Computed values

A neutral Al antisite on the Pt site (AlPt) in TiPtCuAl [F-43m, cubic] (32-site supercell) was studied in rev-vdW-DF2, where its average DOS within approximately ±0.4 eV of the Fermi level equals 0.446 states/eV per atom. Sc5AsSe4 [Immm, orthorhombic] was studied in r2SCAN, where its average DOS within approximately ±0.4 eV of the Fermi level equals 0.552 states/eV per atom. A neutral vacant C site (VC) (next to 4 Ti and 2 W) in WTiC2 [Pmm2, orthorhombic] (32-site supercell) was studied in r²SCAN+D3(BJ)-ATM+SOC, where its average DOS within approximately ±0.4 eV of the Fermi level equals 0.674 states/eV per atom. A neutral vacant Si site (VSi) (site 2 of 6) in Sn2Si3 [Cm, monoclinic] (30-site supercell) was studied in r2SCAN (remark: doubtful: a label or description may not fit the structure that was computed), where its average DOS within approximately ±0.4 eV of the Fermi level equals 0.160 states/eV per atom. Nb incorporated on the W sublattice (Nb_{W}) in WVO4 [P-42_1m, tetragonal] (with 25% niobium) was studied in SCAN, where its average DOS within approximately ±0.4 eV of the Fermi level equals 0.272 states/eV per atom, its spin polarisation near the Fermi level equals 73.46 % and its largest local magnetic moment (spin contribution) equals 2.149 Bohr magnetons. A neutral Bi antisite on the In site (BiIn) (site 1 of 3) in In4Bi3 [R-3, rhombohedral] (28-site supercell) was studied in PBEsol, where its average DOS within approximately ±0.4 eV of the Fermi level equals 0.499 states/eV per atom. Within optB88-vdW, a neutral W antisite on the Cu site (WCu) (14-fold site) in WRuCu2Al6 [Amm2, orthorhombic] (30-site supercell) is found to have an average DOS within approximately ±0.4 eV of the Fermi level of 0.404 states/eV per atom. Within PBEsol, Sc5Sb4Se [Immm, orthorhombic] is found to have an average DOS within approximately ±0.4 eV of the Fermi level of 0.301 states/eV per atom. Within WC, TiW5AlCu [Pmm2, orthorhombic] is found to have an average DOS within approximately ±0.4 eV of the Fermi level of 0.892 states/eV per atom. Within PBEsol, Ga incorporated on the Pd sublattice (Ga_{Pd}) in A15 V3Pd (with 12.5% gallium) is found to have an average DOS within approximately ±0.4 eV of the Fermi level of 1.226 states/eV per atom. Cu3ZnAl2 [Imma, orthorhombic] was studied in r²SCAN+D3(BJ), where its average DOS within approximately ±0.4 eV of the Fermi level equals 0.173 states/eV per atom. A neutral vacant Ga site (VGa) in Ca2Pt2GaSn3 [Cm, monoclinic] (32-site supercell) was studied in r2SCAN, where its average DOS within approximately ±0.4 eV of the Fermi level equals 0.327 states/eV per atom. A neutral Ge antisite on the B site (GeB) in Ba2Ir2BGe2 [C2/m, monoclinic] (28-site supercell) was studied in HSE06, where its average DOS within approximately ±0.4 eV of the Fermi level equals 0.332 states/eV per atom. Li incorporated on the W sublattice (LiW) in WAl5 [P6_322, hexagonal] (1/8 substitution) was studied in r²SCAN+SOC, where its average DOS within approximately ±0.4 eV of the Fermi level equals 0.232 states/eV per atom. Within vdW-DF2, a neutral vacant Zn site (VZn) (site 2 of 2) in ZrTiIr2Co2Zn2 [P-4m2, tetragonal] (32-site supercell) is found to have an average DOS within approximately ±0.4 eV of the Fermi level of 0.464 states/eV per atom. Na substituting for Cr in Cr3Si [Pm-3n] (1 in 24) was studied in PBEsol, where its average DOS within approximately ±0.4 eV of the Fermi level equals 0.704 states/eV per atom, its spin polarisation near the Fermi level equals 0.12 % and its largest local magnetic moment (spin contribution) equals 0.287 Bohr magnetons. A neutral vacant Mo site (VMo) in NbW4Mo [P3m1, trigonal] (36-site supercell) was studied in HSE06, where its average DOS within approximately ±0.4 eV of the Fermi level equals 0.400 states/eV per atom. Within r2SCAN, Ru incorporated on the Rh sublattice (RuRh) in Heusler Rh2CuSn (1/16 substitution) is found to have an average DOS within approximately ±0.4 eV of the Fermi level of 0.523 states/eV per atom. Pb incorporated on the Sb sublattice (PbSb) (site 1 of 3) in Au5Sb3 [Pmm2, orthorhombic] (1/12 substitution) was studied in PBEsol (remark: doubtful), where its average DOS within approximately ±0.4 eV of the Fermi level equals 0.372 states/eV per atom. Within HSE06, Sc4RuCu2Zn [R-3m] is found to have an average DOS within approximately ±0.4 eV of the Fermi level of 0.509 states/eV per atom. A neutral vacant Ag site (VAg) (site 2 of 4) in Sr3MgAg8 [Cm, monoclinic] (36-site supercell) was studied in HSE06, where its average DOS within approximately ±0.4 eV of the Fermi level equals 0.414 states/eV per atom. Within r2SCAN, Ge substituting for Si (next to 1 Mo, 5 Si and 4 W) in W3MoSi8 [Cmmm] (6.25% Ge) is found to have an average DOS within approximately ±0.4 eV of the Fermi level of 0.108 states/eV per atom. Within r2SCAN, Si4GeCSn2 [Pm, monoclinic] is found to have an average DOS within approximately ±0.4 eV of the Fermi level of 0.112 states/eV per atom. Within HSEsol, D019 Mg3Y [P6_3/mmc, hexagonal] is found to have an average DOS within approximately ±0.4 eV of the Fermi level of 0.621 states/eV per atom.